Computed values

[LAK on r²SCAN geometries] amorphous gallium-zinc oxide (1:5 Ga:Zn), Zn atom (bonded to 4 O; 3.79 Å from the defect) at an O vacancy (charge 0; the missing O was bonded to 1 Ga and 2 Zn; nearest metals Ga at 1.6 Å, Zn at 1.6 Å, Zn at 1.7 Å, Zn at 3.2 Å and Ga at 3.3 Å) (remark: such values missed their lab check; a learned potential made the glass): nuclear quadrupole coupling constant C_Q of ⁶⁷Zn = -6.2 MHz
[ωB97M-V/C-PCM//B3LYP-D4] Si-H scission by F⁻ (aq., Si(SiH₃)₃-H cluster for Si), 3 additional explicit water molecules, 1 M etchant, direct pathway without adduct formation (remark: this method missed its lab check; the change with temperature is unreliable): common logarithm of the transition-state theory (TST) rate per bond per second in 1 molar etchant at 80 °C = -9.4
[DD-r²SCAN] polar orthorhombic hafnium oxide [Pca2₁], H–Mg defect pair (Hᵢ–Mg_Hf), lowest-energy configuration for each charge state (remark: not checked against measurements): relaxation volume in charge state -1 with the Fermi level at the valence band maximum = 1.9 Å^3, relaxation volume ΔV_rel of the -1 charge state, Fermi energy at the conduction band edge = 0.1 Å^3, dE_f/dε_∥ ((001) biaxial strain, tension positive, charge state -1, EF = E_VBM) = -9 meV/%, first derivative of the defect formation energy with respect to tensile strain, [100] uniaxial stress, q = -1, Fermi level pinned at the top of the valence band = 13 meV/%
[B2GP-PLYP-D3(BJ)//ωB97X-D3(BJ)] Ta(NH₂)₂(g) dissociating to Ta(NH₂)(g) and NH₂(g) (remark: not checked against measurements; spin-contaminated): 0 K bond dissociation energy = 4.46 eV
[optB88-vdW//r²SCAN+rVV10] amorphous Al₂O₃ with 7.2 OH/nm², reaction O-H* + PH2(tBu) → O-PH(tBu)* + H2 (PH2(tBu) = (tert-butyl)phosphine), lateral cell area: 1.11 nm² (remark: r2SCAN+rVV10 missed its lab check on barriers; a lower path may exist; one patch of a glass that a learned potential made; the slab has a lower form): ETS − EIS, with the adsorbed state as initial state (IS) = 2.53 eV, energy of the transition state with respect to the separated reactants = 1.51 eV
[r²SCAN with a full core hole] amorphous In-Ga-Zn oxide (In:Ga:Zn = 4:1:1), hydroxyl's O at interstitial H (charge +1) (remark: such values missed their lab check; a learned potential made the glass; some sites aren't minima in HSE06; some sites include a lasting rearrangement of the glass): shift of the onset of the O K-edge absorption (relative to the same atom without the defect, mean over the 3 sites where it's bonded to 2 In) = 1.96 eV, chemical shift of the O K-edge NEXAFS onset from the same atom's defect-free value, mean across the 5 sites with 2 In and 1 Zn in the first coordination shell = 1.74 eV, shift of the onset of the O K-edge absorption (relative to the same atom without the defect, mean over the 5 sites where it's bonded to 3 In) = 2.12 eV, O K-edge absorption centroid shift relative to the same atom without the defect, averaged over 16 sites = 1.03 eV, shift of the intensity-weighted mean energy of the oxygen K-edge absorption from the same atom's defect-free value, minimum over 16 sites = 0.72 eV, O K-edge XANES centroid shift vs. the same atom without the defect (max of 16 sites) = 1.31 eV
[a collision-limit estimate on ωB97M(2)//PBE0-D3(BJ) with Lindemann falloff] gas-phase reaction RuCp2 → RuCp + Cp (remark: not checked against measurements; far from the other functionals): log10 of the upper limit to the rate constant in s⁻¹ at 300 °C in 100 Pa of N₂ = -35.0
[LAK on r²SCAN geometries] amorphous gallium-zinc oxide (2:1 Ga:Zn), Ga atom (bonded to 4 O; 3.49 Å from the defect) at an O vacancy holding one H (charge -1; as H on metal; the missing O was bonded to 2 Ga and 1 Zn; nearest metals Ga at 1.3 Å, Ga at 2.0 Å, Zn at 2.1 Å, Ga at 3.1 Å and Ga at 3.3 Å) (remark: such values missed their lab check; a learned potential made the glass; metals trap two of the electrons, and in HSE06 such forms are almost never as stable as charge +1): quadrupole interaction constant C_Q of the ⁷¹Ga nucleus = -9.9 MHz
[r²SCAN] Cu (copper) [Fm-3m], substitutional Si-Si pair on Cu sites, cell with 108 lattice sites, actual separation 4.40 Å, nominal site separation 4.37 Å, 2 mutual host neighbours (remark: this method missed its lab check on indium's pairs in Cu and Ag; may not be converged with the k-mesh): E_bind (> 0 attractive, < 0 repulsive) = -0.007 eV
[CCSD(T)//ωB97X-D3(BJ)] gas-phase electron-impact dissociative ionization P(O)H₂ + e⁻ → O⁺ + PH₂ + 2e⁻ (remark: not checked against measurements): thermodynamic threshold (T = 0 K) = 18.06 eV
[r²SCAN with HSE06 band edges] ZnInGaO₄ (indium gallium zinc oxide) [R3m], Si at the Ga position, growth conditions chosen to minimise the dopant's formation energy, chemical potentials of -3.15 eV (Si) and -0.8 eV (Ga) referenced to the elements (remark: not checked against measurements): E_f(q = +1, EF = E_VBM) = -1.95 eV, defect formation enthalpy with the Fermi energy at midgap = -0.43 eV
[HSE06-D3(BJ)//r²SCAN+rVV10] a-Si₃N₄ with 4.3 NH₂/nm² and 4.3 NH/nm², (benzene)(1,3-cyclohexadiene)ruthenium adsorbed on a full inhibitor layer of acetic acid (bound by AcOH + NH2* → C2H3O2* + NH3; 4.3 per nm²), less one molecule per cell,, lateral cell area: 1.16 nm² (remark: not checked against measurements; one patch of a glass that a learned potential made; the slab has a lower form): non-dissociative adsorption energy (negative if bound) = -0.85 eV